| Crystal | Space group | System | Theory | Remark | Substitution energy [eV] |
|---|---|---|---|---|---|
| BaIrGe3 | I4mm | Si substituting for Ge (4-fold site), 1 in 15 | DFT-PBEsol | - | -0.07 |
| CoIn | P6/mmm | Ga substituting for In (site 2 of 2), 1 in 18 | DFT-PBEsol | - | -0.40 |
| zirconium nickel chloride Zr$_{6}$NiCl$_{15}$ | Im$\bar{3}$m, cubic | sulfur atom occupying a chlorine lattice site (site 1 of 2), 1 in every 30 substituted | WC | doubtful: it includes the strain energy of another functional's geometry | 0.83 |
| Mg$_{2}$Sn$_{2}$GeO$_{8}$ | C2/m, monoclinic | silicon atom occupying a tin lattice site, 1 in every 4 substituted | MACE-MPA-0 (machine-learned potential) | - | -3.25 |
| intermetallic SrPtAl$_{6}$ | P4/mmm, tetragonal | silver atom occupying a platinum lattice site, 1 in every 4 substituted | PET-OMat-S (machine-learned potential) | - | 2.49 |
| titanium silver sulfide Ti$_{3}$AgS$_{6}$ | P$\bar{3}$1c, trigonal | bromine atom occupying a sulfur lattice site, 1 in every 24 substituted | optB88-vdW | doubtful: it includes the strain energy of another functional's geometry | 0.00 |
| Sr4Zn2AlSi5 | P-6m2 | Ag substituting for Zn, 1 in 6 | OFR2 | doubtful: it includes the strain energy of another functional's geometry | 0.34 |
| scandium copper zinc silicide Sc$_{3}$CuZn$_{3}$Si$_{2}$ | P31m, trigonal | tin atom occupying a silicon lattice site, 1 in every 6 substituted | PET-MAD-S 1.6 (machine-learned potential) | - | 0.76 |